r2SCAN+rVV10 gives Al0.83Sc0.17N (wurtzite), In content 2.08% of cation sites (σ = 0, monodomain, single SQS configuration, Al39Sc8InN48) a clamped-ion e33 of -0.51 C/m², a relaxed-ion minus clamped-ion piezoelectric constant e33 of 2.40 C/m² and an elastic constant C33 without internal-strain relaxation of 413 GPa. r2SCAN+rVV10 predicts that Ce-doped polar orthorhombic Hf0.5Zr0.5O2 (Pca2₁) with Ce on 6.25% of cation sites (biaxially strained (-2%) (001) film, one Hf15Zr15Ce2O64 special quasi-random supercell, monodomain state, direction 1 the long axis and direction 3 the polar axis, with P measured from fluorite) has a clamped-ion e33 of 0.68 C/m², a relaxed-ion minus clamped-ion piezoelectric constant e33 of -1.68 C/m² and an elastic constant C33 without internal-strain relaxation of 448 GPa.